First-principles data

Crystal & Symmetry & System & Method & Remark & Result \\
\hline
rhombohedral Ga2SeTe2 & R-3m, rhombohedral & - & r2SCAN+rVV10 & - & D(E) averaged from about 0.2 eV below to about 0.2 eV above E_F 0.317 states/eV per atom \\
Nb2C & P-3m1 & +0.75% uniaxial strain along [11-20] & DFT (PBE) & - & strain averaged over the two transverse directions -0.335 % \\
BaPI & Cc & +2.4% biaxial strain in the (010) plane & PET-OMat-S (machine-learned potential) & - & atomic volume 38.0 Å³/atom \\
tetragonal HfO6RuSr2 & P4/mmm, tetragonal & - & SevenNet-l3i5 (machine-learned potential) & without LO-TO splitting & highest phonon wavenumber at q = 0 (without LO–TO splitting) 827 cm-1 \\
rhombohedral Bi & - & -1.5% uniaxial strain along [1-100] & PW91 & - & strain-induced change in total energy 1.446 meV atom⁻¹; uniaxial tensile stress (negative in compression) -0.732 GPa \\
monoclinic HfO6Pb2Ru & C2/m, monoclinic & - & RPBE & doubtful: it includes the strain energy of another functional's geometry & formation energy per atom -1.52 eV/atom \\
orthorhombic Ga2GdNi & Cmmm, orthorhombic & - & PET-OMat-S (machine-learned potential) & - & bulk modulus B_0 88 GPa \\
C15 Ir2Sr & - & +2% biaxial strain in the (001) plane, other dimensions held & DFT (PBEsol) & - & D(E) averaged from about 0.2 eV below to about 0.2 eV above E_F 1.095 states/eV per atom; strain-induced change in total energy 15.84 meV atom⁻¹; average of the two in-plane principal stresses (tension taken as positive) 6.582 GPa \\
orthorhombic CaCdF4 & Cmmm, orthorhombic & - & DFT (PBEsol) & - & bulk modulus B_0 77 GPa \\
HfZr2VN4 & Pmm2 & - & r2SCAN meta-GGA & - & D(E) averaged from about 0.2 eV below to about 0.2 eV above E_F 0.273 states/eV per atom; spin polarisation near the Fermi level -3.63 %; largest atomic spin magnetic moment 2.098 Bohr magnetons \\
orthorhombic ordered W0.5Mo0.5C & Pmm2, orthorhombic & -1.6% uniaxial strain along [010] & PW91 & - & D(E) averaged from about 0.2 eV below to about 0.2 eV above E_F 0.184 states/eV per atom; average Fermi velocity 5.142 10⁵ m/s \\
orthorhombic ordered Si0.5Ge0.5 & Iba2, orthorhombic & +2.4% biaxial strain in the (001) plane & Tersoff (force field) & - & atomic volume 20.1 Å³/atom \\